First-principles data

ZnEt2 adsorbed on bare anatase TiO2(101), coverage 0.52 per nm², intact | rev-vdW-DF2//r2SCAN+rVV10 (remark: not checked against measurements) | adsorption energy (negative if bound): -0.67 eV